Computed values

(001) surface of monoclinic ZrO₂, bare and reconstructed, recoil ejection of O from the surface, 10.22 eV primary knock-on atom O in the topmost position, 2 O–Zr bonds to the slab, directed along the normal toward vacuum, 1.07 nm² cell, 0 K, one simulation by r2SCAN molecular dynamics → rise of the O (at 67.15 fs) 3.57 Å, rise of the O (at 84.96 fs) 4.07 Å
(110)-oriented aluminum with 6.7 × 10¹⁴ oxygen atoms/cm² added to its bare surface, recoil ejection of O from the surface, 10.56 eV primary knock-on atom O in the topmost position, 2 O–Al bonds to the slab, directed along the normal toward vacuum, 0.90 nm² cell, 0 K, one simulation by r2SCAN molecular dynamics → rise of the O (at 4.95 fs) 0.54 Å, rise of the O (at 10.99 fs) 1.06 Å, rise of the O (at 19.34 fs) 1.58 Å, rise of the O (at 28.22 fs) 2.02 Å, rise of the O (at 40.5 fs) 2.55 Å, rise of the O (at 54.28 fs) 3.08 Å
(101̄0)-oriented ruthenium with 2.2 × 10¹⁴ oxygen atoms/cm² added to its bare surface, recoil ejection of O from the surface, 6.315 eV primary knock-on atom O in the topmost position, 3 O–Ru bonds to the slab, directed along the normal toward vacuum, 0.92 nm² cell, 0 K, one simulation by r2SCAN molecular dynamics → rise of the O (at 6.38 fs) 0.53 Å, rise of the O (at 14.24 fs) 1.06 Å, rise of the O (at 24.53 fs) 1.57 Å, rise of the O (at 37.46 fs) 2.06 Å, rise of the O (at 55.93 fs) 2.57 Å, rise of the O (at 76.79 fs) 3.02 Å